{"compound": "tetragonal In1 Tl5 Y2", "space_group": "I4/mmm", "system": "neutral Tl-site vacancy (next to 2 In, 6 Tl and 4 Y), supercell of 32 atoms", "method": "DFT (r2SCAN)", "near-Fermi-level density of states (DOS, window half-width ≈ 0.4 eV) [states/eV per atom]": 0.477}